{"compound": "tetragonal MoWO5", "space_group": "No. 107", "system": "external pressure of 10 GPa", "method": "PBE", "V/N [Å³ per atom]": 16.6}
{"compound": "CeTe3", "system": "sheet, +2% biaxial strain in its plane", "method": "HSE06", "remark": "doubtful: this k-mesh is coarse for a metal", "electron work function [eV]": 5.20}